DFT results

We ran r2SCAN+rVV10 on tetragonal HgZnSe2 (I-42d, #122) and found that its rms displacement at 298 K (Hg, c) is 0.183 Å, its rms displacement at 298 K (Hg, perpendicular to c) is 0.170 Å, its rms displacement at 298 K (Zn, c) is 0.128 Å, its rms displacement at 298 K (Zn, perpendicular to c) is 0.129 Å, its rms displacement at 298 K (Se, c) is 0.123 Å and its rms displacement at 298 K (Se, perpendicular to c) is 0.120 Å.

We ran r2SCAN on tetragonal AgBS2 (I-42d, #122) and found that its rms displacement at 298 K (Ag, c) is 0.145 Å, its rms displacement at 298 K (Ag, perpendicular to c) is 0.133 Å, its rms displacement at 298 K (B, c) is 0.094 Å, its rms displacement at 298 K (B, perpendicular to c) is 0.087 Å, its rms displacement at 298 K (S, c) is 0.108 Å and its rms displacement at 298 K (S, perpendicular to c) is 0.085 Å.

When rhombohedral BaTi4(PO4)6 (R-3, #148) is calculated with r2SCAN, the rms displacement at 298 K (O, c) is 0.097 Å and the rms displacement at 298 K (O, perpendicular to c) is 0.100 Å.

When triclinic In(SeO3)F (P-1, #2) is calculated with r2SCAN, the rms displacement at 298 K (In, a) is 0.078 Å, the rms displacement at 298 K (In, b) is 0.087 Å, the rms displacement at 298 K (In, c) is 0.087 Å, the rms displacement at 298 K (Se, a) is 0.101 Å, the rms displacement at 298 K (Se, b) is 0.089 Å and the rms displacement at 298 K (Se, c) is 0.086 Å.

When olivine-type LiFeAsO4 is calculated with r2SCAN+U, the rms displacement at 298 K (Li, a) is 0.192 Å, the rms displacement at 298 K (Li, b) is 0.138 Å, the rms displacement at 298 K (Li, c) is 0.119 Å, the rms displacement at 298 K (Fe, a) is 0.077 Å, the rms displacement at 298 K (Fe, b) is 0.078 Å and the rms displacement at 298 K (Fe, c) is 0.083 Å.

We ran r2SCAN+U on KCoPO4·H2O (Pc) and found that its rms displacement at 298 K (K, a) is 0.120 Å, its rms displacement at 298 K (K, b) is 0.140 Å, its rms displacement at 298 K (K, c) is 0.127 Å, its rms displacement at 298 K (Co, a) is 0.093 Å, its rms displacement at 298 K (Co, b) is 0.090 Å and its rms displacement at 298 K (Co, c) is 0.086 Å.

When Sr2Cu2CoO2S2 (I4/mmm) is calculated with r2SCAN, the rms displacement at 298 K (O, c) is 0.115 Å, the rms displacement at 298 K (O, perpendicular to c) is 0.078 Å, the rms displacement at 298 K (S, c) is 0.102 Å and the rms displacement at 298 K (S, perpendicular to c) is 0.091 Å.

We ran r2SCAN on tetragonal Ca2SeS (P4/mmm, #123) and found that its rms displacement at 298 K (Ca, c) is 0.095 Å, its rms displacement at 298 K (Ca, perpendicular to c) is 0.094 Å, its rms displacement at 298 K (Se, c) is 0.085 Å, its rms displacement at 298 K (Se, perpendicular to c) is 0.085 Å, its rms displacement at 298 K (S, c) is 0.091 Å and its rms displacement at 298 K (S, perpendicular to c) is 0.092 Å.